With DFT (PBEsol), we obtain for HZO (P2_1/m) (ε_biax = -1% in the (001) plane) a cell volume per atom of 10.8 Å^3/atom.